First-principles data

aminated monoclinic HfO2(001) slab with 3.8 NH2 and 3.8 OH per nm², both in bridge sites, O atom (bonded to H and C, and to Hf of the surface; accepting an H bond from N, donating an H bond to O) of intact adsorbed EtOH, coverage 0.95 per nm²; r2SCAN ΔSCF on r2SCAN+rVV10 geometries (remark: not checked against measurements; the surface is metastable, as it has a lower form); O 1s core-level shift relative to O bonded to H and C in gaseous EtOH -0.83 eV; initial-state part of the O 1s shift (relative to O bonded to H and C in gaseous EtOH) 1.17 eV; final-state (screening) part of the O 1s shift (relative to O bonded to H and C in gaseous EtOH) -2.00 eV